First-principles data

Cu8AuPd5 in Amm2
functional: optB88-vdW
near-Fermi-level density of states (DOS, window half-width ≈ 0.4 eV): 0.410 states/eV per atom

Cu2CaO3 in Pmmn, -0.5% biaxial strain in the (001) plane
functional: r²SCAN+D3(BJ)-ATM
near-Fermi-level density of states (DOS, window half-width ≈ 0.4 eV): 0.274 states/eV per atom
E_strained − E_unstrained: 0.347 meV/atom
mean in-plane stress σ_∥ (positive = tensile): -1.008 GPa